First-principles data

SnSiO4 [F-43m] was studied in PBEsol+U, where its bulk modulus equals 110 GPa. Within PBEsol, AsCe2GaSb4 [I4mm] (-3.6% equibiaxial strain in (001), other strain components zero) (remark: doubtful) is found to have a density of states within about 0.2 eV of the Fermi level of 0.819 states/eV per atom. Within LDA, ferroelectric orthorhombic O2Zr (remark: doubtful: it includes the strain energy of another functional's geometry) is found to have an energy relative to the fluorite structure of -17.22 meV/atom. IrPd2Si4Ti [Pm] ((001) biaxial strain, ε = +2%) was studied in PBE, where its density of states within about 0.2 eV of the Fermi level equals 0.303 states/eV per atom.